{"compound": "Ir interstitial in a-Ir45Ta55", "system": "relaxation started from the biggest holes in the network, averaged over sites", "method": "RPBE on r2SCAN geometries", "remark": "not checked against measurements; a learned potential made the glass", "dissolution energy relative to bulk Ir [eV]": -0.54, "E_sol at the saddle point of the easiest hop, referenced to bulk Ir [eV]": 0.95}
{"compound": "CuAl2 (copper dialuminide)", "space_group": "I4/mcm", "system": "V_Cu–O complex, O coordinated by 4 Al, vacancy formation energy included, O referenced to O2 gas and removed Cu to elemental Cu", "method": "PBEsol on rescaled r2SCAN geometries", "remark": "not checked against measurements", "heat of solution without zero-point correction [eV]": -2.70, "ΔE_sol (with r2SCAN ZPE correction) [eV]": -2.67}
{"compound": "W", "space_group": "Im-3m", "system": "Mo on W's site", "method": "optB86b-vdW on r2SCAN geometries", "remark": "not checked against measurements", "dissolution energy of Mo, referenced to bulk Mo [eV]": -0.01}
{"compound": "Os (osmium)", "space_group": "P6_3/mmc", "system": "interstitial O, lowest-energy site, O coordinated by 4 Os, O from H2O with H2 released", "method": "r2SCAN", "remark": "this method missed its lab check on heats of solution", "heat of solution without zero-point correction [eV]": 5.02, "ZPE-corrected solution energy [eV]": 4.85}
{"compound": "Ga interstitial in a-AlN", "system": "charge state q = 0, lowest-energy site per supercell, averaged over supercells", "method": "r2SCAN", "remark": "not checked against measurements; a learned potential made the glass; charge or spin leaves the guest in some cells", "dissolution energy relative to bulk Ga [eV]": 2.00, "insertion energy relative to an isolated Ga atom [eV]": -0.84}
{"compound": "Pd2Si", "space_group": "P-62m", "system": "interstitial F, most stable site, F next to 1 Si, F taken from F2 gas", "method": "r2SCAN+rVV10 on rescaled r2SCAN geometries", "remark": "not checked against measurements", "heat of solution without zero-point correction [eV]": -1.28, "ΔE_sol (with r2SCAN ZPE correction) [eV]": -1.26}
{"compound": "TiSi2 (titanium disilicide)", "space_group": "Fddd", "system": "Ti-site Mg, rich conditions defined by equilibrium with the elemental solids or by vacancy formation energies falling to zero, other intermetallic or compound phases disregarded", "method": "RPBE on r2SCAN geometries", "remark": "not checked against measurements", "heat of solution of bulk magnesium at the Ti-rich limit [eV]": 2.88, "heat of solution of bulk magnesium at the Si-rich limit [eV]": 1.33}
{"compound": "Ga interstitial in a-Ta2N", "system": "relaxation started from the biggest holes in the network, averaged over sites", "method": "r2SCAN", "remark": "not checked against measurements; a learned potential made the glass", "dissolution energy relative to bulk Ga [eV]": -0.23}
{"compound": "isolated Li atom dissolved in a-SiO2 (OH:Si = 1:6)", "system": "+1 charge state, Fermi level at the middle of the gap, averaged over supercells using the most stable site in each", "method": "PBEsol on r2SCAN geometries", "remark": "not checked against measurements; the glass is a bond-switching model", "dissolution energy relative to bulk Li [eV]": -2.07, "insertion energy relative to an isolated Li atom [eV]": -3.75}
{"compound": "densified a-SiO2", "system": "one Cl2 molecule, most favorable site in one cell, center to nearest glass atom 2.75 Å before insertion, shortest contact after insertion 2.80 Å for Cl–O", "method": "rev-vdW-DF2 on r2SCAN+rVV10 geometries", "remark": "not checked against measurements; the glass is a bond-switching model; for the intact gas, which may also react with the glass", "energy of solution from the gas phase (negative if energetically favourable) [eV]": 0.03}
{"compound": "Mo interstitial in hydrogenated amorphous silicon carbonitride (a-SiCN:H, 39 at.% H)", "system": "+1 charge state, Fermi level at the middle of the gap, averaged over supercells using the most stable site in each", "method": "HSE06 on r2SCAN geometries", "remark": "not checked against measurements; the glass is a bond-switching model; the glass settled further in some cells", "insertion energy relative to an isolated Mo atom [eV]": -1.82}
{"compound": "amorphous hydrogenated silicon with 10 at.% hydrogen content (simulated as H12Si108)", "system": "one Ne atom, most favorable site in one cell, center to nearest glass atom 2.6 Å before insertion, shortest contact after insertion 2.62 Å for Ne–H", "method": "PBE0-D3(BJ) on r2SCAN+rVV10 geometries", "remark": "not checked against measurements; a learned potential made the glass", "energy of solution from the gas phase (negative if energetically favourable) [eV]": -0.08}
{"compound": "TiC (titanium carbide)", "space_group": "Fm-3m", "system": "interstitial B, B at the most stable site, with 4 C and 4 Ti neighbors, relative to α-rhombohedral boron", "method": "RPBE on rescaled r2SCAN geometries", "remark": "not checked against measurements", "heat of solution without zero-point correction [eV]": 1.75}
{"compound": "interstitial K in amorphous SiBCN containing 8% H", "system": "+1 charge state, Fermi level at the middle of the gap, averaged over supercells using the most stable site in each", "method": "DD-PBE0 on r2SCAN geometries", "remark": "not checked against measurements; the glass is a bond-switching model; the guest binds to a flaw of the glass in some cells; the glass settled further in some cells", "insertion energy relative to an isolated K atom [eV]": -2.50}
{"compound": "PtAl2 (platinum dialuminide)", "space_group": "Fm-3m", "system": "interstitial C, most stable site, C next to 1 Pt and 4 Al, host Pt displaced off the lattice sites, C taken from diamond", "method": "RPBE on rescaled r2SCAN geometries", "remark": "not checked against measurements; a lower, broken-up form of the interstitial isn't counted", "heat of solution without zero-point correction [eV]": 2.60}
{"compound": "organosilicate glass (SiCOH) with one methyl group to three Si (modelled as Si30C10O55H30)", "system": "one triplet O2 molecule, at one cell's lowest site, centred 2.65 Å from the nearest atom of the undisturbed glass, closest contact O to H 2.66 Å", "method": "PBE0-D3(BJ) on r2SCAN+rVV10 geometries", "remark": "not checked against measurements; the glass is a bond-switching model; the search can miss sites where the gas takes an electron or reacts", "energy of solution from the gas phase (negative if energetically favourable) [eV]": -0.16}